{"compound": "Ca₆GaN₅(0001) surface", "space_group": "P6₃/mcm", "system": "outermost layer a half layer of Ca, subsurface 2 N, from the bulk band edges", "method": "r2SCAN meta-GGA", "remark": "The ionisation energy lies outside the usual range, so it may be wrong", "electron affinity [eV]": 1.4}
{"compound": "Ho₃GaO₆(1 0 0) surface", "space_group": "Cmc2₁", "system": "outermost layer a half layer of O, subsurface Ho, a half layer of O and HoGaO₂, from the bulk band edges", "method": "HSE06 hybrid DFT", "remark": "4f levels left out", "electron affinity [eV]": 1.3}
{"compound": "C₆H₆O₄(1 0 1̄) surface", "space_group": "P2₁/m", "system": "outermost layer O (out of CO₂), subsurface O, H, CO (out of CO₂) and C₂H, from the bulk band edges", "method": "r²SCAN+rVV10", "electron affinity [eV]": 3.3}
{"compound": "LuCu2O4", "space_group": "I41/a", "system": "(211) surface, ending in Cu over O, from the bulk band edges", "method": "r2SCAN meta-GGA", "electron affinity [eV]": 4.3}
{"compound": "NiF₃(101̄1) surface", "space_group": "R3̄", "system": "outermost layer F, subsurface F and Ni, from the bulk band edges", "method": "HSE06 hybrid DFT", "remark": "The electron affinity lies outside the usual range, so it may be wrong", "electron affinity [eV]": 9.5}
{"compound": "Sr₂Ni(PO₄)₂(1 0 0) surface", "space_group": "P2₁/c", "system": "outermost layer O, subsurface Sr, from the bulk band edges", "method": "HSE06 hybrid DFT", "electron affinity [eV]": 1.1}
{"compound": "LaAlO₃(1 1 0) surface", "space_group": "Imma", "system": "outermost layer a half layer of LaO₃, subsurface Al, from the bulk band edges", "method": "r2SCAN meta-GGA", "electron affinity [eV]": 1.9}
{"compound": "FeV₃O₈(0 1 0) surface", "space_group": "Cm", "system": "outermost layer FeV₃O₈, subsurface FeV₃O₈, from the bulk band edges", "method": "r²SCAN+U", "electron affinity [eV]": 4.8}
{"compound": "ordered SnTe₀.₅Se₁.₅(2 0 1̄) surface", "space_group": "Pm", "system": "outermost layer Se, subsurface Sn and Se, from the bulk band edges", "method": "HSE06 hybrid DFT", "electron affinity [eV]": 5.5}
{"compound": "Th₃N₄(011̄5) surface", "space_group": "R3̄m", "system": "outermost layer N, subsurface ThN, from the bulk band edges", "method": "HSE06 hybrid DFT", "electron affinity [eV]": 1.4}
{"compound": "PtGeSe(0 2 1) surface", "space_group": "Pca2₁", "system": "outermost layer Se, subsurface Pt, a half layer of Ge, Se, Pt, 2 Ge and Se, from the bulk band edges", "method": "r2SCAN meta-GGA", "electron affinity [eV]": 4.8}
{"compound": "ordered Cd₀.₅Zn₀.₅Se(1 1 3̄) surface", "space_group": "Cm", "system": "outermost layer CdZnSe₂, subsurface CdZnSe₂, from the bulk band edges", "method": "HSE06 hybrid DFT", "electron affinity [eV]": 4.4}